DFT results

Q: What does scalar-relativistic CCSD(T) give for the Ru + Cd system (two neutral atoms in free space) (lowest electronic state found, classical scattering, repulsive part of the potential, vs. center-of-mass energy) (remark: not checked against measurements)?
A: The momentum-transport cross section for collisions at 100 eV is 5.11 Å², the momentum-transport cross section for collisions at 300 eV is 3.24 Å², the momentum-transport cross section for collisions at 1000 eV is 1.85 Å² and the momentum-transport cross section for collisions at 3000 eV is 1.02 Å².

Q: What does scalar-relativistic PBE0 give for the N + As system (two neutral atoms in free space) (lowest electronic state found, classical scattering, repulsive part of the potential, vs. center-of-mass energy) (remark: not checked against measurements)?
A: The momentum-transport cross section for collisions at 100 eV is 2.39 Å², the momentum-transport cross section for collisions at 300 eV is 1.36 Å², the momentum-transport cross section for collisions at 1000 eV is 0.628 Å² and the momentum-transport cross section for collisions at 3000 eV is 0.275 Å².

Task: estimate the scalar-relativistic MP2 result for the O + Ga system (two neutral atoms in free space) (lowest electronic state found, classical scattering, repulsive part of the potential, vs. center-of-mass energy) (remark: not checked against measurements; less sure, as one determinant describes the pair poorly).
Answer: momentum-transport cross section for collisions at 3000 eV 0.288 Å²

Q: What does scalar-relativistic r2SCAN give for the S + Tl system (two neutral atoms in free space) (lowest electronic state found, classical scattering, repulsive part of the potential, vs. center-of-mass energy) (remark: not checked against measurements)?
A: The momentum-transport cross section for collisions at 100 eV is 4.34 Å², the momentum-transport cross section for collisions at 300 eV is 2.70 Å², the momentum-transport cross section for collisions at 1000 eV is 1.46 Å² and the momentum-transport cross section for collisions at 3000 eV is 0.743 Å².

Task: estimate the scalar-relativistic ωB97M-V result for the H + Sr system (two neutral atoms in free space) (lowest electronic state found, classical scattering, repulsive part of the potential, vs. center-of-mass energy) (remark: not checked against measurements).
Answer: momentum-transport cross section for collisions at 100 eV 1.12 Å², momentum-transport cross section for collisions at 300 eV 0.479 Å², momentum-transport cross section for collisions at 1000 eV 0.156 Å² and momentum-transport cross section for collisions at 3000 eV 0.0493 Å²

Q: What does scalar-relativistic ωB97M-V give for the Na + Ir system (two neutral atoms in free space) (lowest electronic state found, classical scattering, repulsive part of the potential, vs. center-of-mass energy) (remark: not checked against measurements)?
A: The momentum-transport cross section for collisions at 100 eV is 3.60 Å², the momentum-transport cross section for collisions at 300 eV is 2.20 Å², the momentum-transport cross section for collisions at 1000 eV is 1.13 Å² and the momentum-transport cross section for collisions at 3000 eV is 0.567 Å².

Q: What does scalar-relativistic Hartree-Fock give for the Ne + Al system (two neutral atoms in free space) (lowest electronic state found, classical scattering, repulsive part of the potential, vs. center-of-mass energy) (remark: not checked against measurements)?
A: The momentum-transport cross section for collisions at 100 eV is 2.23 Å², the momentum-transport cross section for collisions at 300 eV is 1.24 Å², the momentum-transport cross section for collisions at 1000 eV is 0.493 Å² and the momentum-transport cross section for collisions at 3000 eV is 0.197 Å².

Task: estimate the scalar-relativistic r2SCAN result for the Al + P system (two neutral atoms in free space) (lowest electronic state found, classical scattering, repulsive part of the potential, vs. center-of-mass energy) (remark: not checked against measurements).
Answer: momentum-transport cross section for collisions at 100 eV 2.73 Å², momentum-transport cross section for collisions at 300 eV 1.45 Å², momentum-transport cross section for collisions at 1000 eV 0.674 Å² and momentum-transport cross section for collisions at 3000 eV 0.267 Å²